Calculations on Na2LaNbO5 in P4/nmm with hybrid DFT (HSE06) yield a calculated band gap of 4.6 eV. With r2SCAN+rVV10, we obtain for (N2O)(PF5)7 in P3m1 a calculated band gap of 7.0 eV.